{"compound": "monoclinic (P21/c) Hf0.5Zr0.5O2 with Ce on 6.25% of the cation sites", "system": "clamped to the polar phase's (111) plane at +1% biaxial strain, in its own lowest orientation, one quasi-random Hf15Zr15Ce2O64 cell", "method": "r2SCAN+rVV10", "cell volume per cation [Å3]": 33.60, "average in-plane stress (positive = tensile, negative = compressive) [GPa]": -4.7}
{"compound": "a-SiO2 with OH coverage of 4.1 nm⁻²", "system": "C atom (in a molecule with no bond to the surface; bonded to 3 H and C; one of 6 alike) of intact adsorbed SiH2(NHtBu)2, adsorbate coverage of 0.69 per nm²", "method": "r2SCAN ΔSCF on r2SCAN+rVV10 geometries", "remark": "not checked against measurements; one small patch, and a learned potential made the glass; the surface is metastable, as it has a lower form", "core-level C 1s binding-energy shift (relative to C bonded to 3 H and C in gaseous SiH2(NHtBu)2) [eV]": -0.34, "initial-state part of the C 1s shift (relative to C bonded to 3 H and C in gaseous SiH2(NHtBu)2) [eV]": 0.23, "final-state (screening) part of the C 1s shift (relative to C bonded to 3 H and C in gaseous SiH2(NHtBu)2) [eV]": -0.57}
{"compound": "polar Pca2₁ phase of Hf0.5Zr0.5O2 with 6.25 cat.% Ge", "system": "(111) film, +2% epitaxial strain, one Hf15Zr15Ge2O64 SQS supercell", "method": "PBEsol", "remark": "not checked against measurements", "mean static k value at fixed strain": 29.1, "clamped out-of-plane dielectric constant of the film (static)": 28.8, "average high-frequency dielectric constant ε_∞": 5.26, "κ along the long axis a (static, fixed strain)": 21.2, "κ along b (static, fixed strain)": 32.2, "static relative permittivity ε_r along the polar c-axis at constant strain": 33.9}
{"compound": "InGaZnO4", "space_group": "P2/m", "system": "N(O)-V(O) associate, row-ordered Ga/Zn, charge state 0, S = 1/2, at the O site (2 Ga + 2 Zn, average distance 1.99 Å) and the O site (2 Ga + 2 Zn, average distance 2.03 Å), approximately C1 symmetry", "method": "r2SCAN on HSE06 geometries", "remark": "this charge is never the stable one", "total spin population on the Ga atoms [electrons]": 0.31, "total spin population on the In atoms [electrons]": 0.03, "total spin population on the N atoms [electrons]": 0.06, "total spin population on the O atoms [electrons]": 0.37, "total spin population on the Zn atoms [electrons]": 0.23}
{"compound": "second intermediate in the aqueous cleavage of the Si-O bond of SiF3-OSiH3 (a cluster model of SiO2) by water (helped by F⁻)", "system": "3 further explicit waters, etchant at 1 mol/L, associative path; at this point: adduct", "method": "ωB97M-V/SMD//B3LYP-D4", "Wiberg bond order between the central Si and the leaving O": 0.55, "net atomic charge of the silicon centre from intrinsic atomic orbitals [e]": 1.97, "IAO partial charge of the leaving oxygen atom [e]": -1.02}
{"compound": "W", "space_group": "Im-3m", "system": "unsupported 0.48-nm-thick nanosheet with (100) faces, made, thickness of 3 atomic planes", "method": "RPBE on rescaled r2SCAN geometries", "remark": "this method missed its lab check on elements' work functions", "Φ [eV]": 3.94}
{"compound": "free-standing rs-MgO(100) (bulk space group Fm-3m, thickness of 8 cation layers)", "system": "2 by 2 cell, each surface having taken up 2 H2O for every 35 Å²", "method": "one-shot HSE06 on r2SCAN+rVV10 orbitals and geometries", "remark": "not checked against measurements; sensitive to the arrangement of H; the k-mesh can miss a band edge", "electron affinity from the bulk CBM, averaged over both surfaces [eV]": -0.17}
{"compound": "TiF4 adsorbed on Si-terminated C54-TiSi2(111) precovered with 17.6 Ti per nm²", "system": "1.36 nm² cell", "method": "RPBE//rev-vdW-DF2", "remark": "the same calculation in rev-vdW-DF2 missed its lab check on clean surfaces; the program warned about an electronic state; it binds differently on the clean surface", "ΔE_ads relative to the clean surface (positive = weaker adsorption) [eV]": -3.36}